- Co4Mn3Ge (space group P4/mmm): DFT-r2SCAN density of states within about 0.2 eV of the Fermi level 0.621 states/eV per atom, spin polarisation near the Fermi level 57.13 %, largest spin moment on one atom 3.331 μB